Computed values

[ωB97M-V//ωB97X-D3(BJ)] gaseous Y(tBu)Cl2, name: (tert-butyl)dichloroyttrium: E(cation//cation) − E(cation//neutral) = -0.77 eV, anion relaxation energy (E_relaxed − E_neutral geometry) = -0.36 eV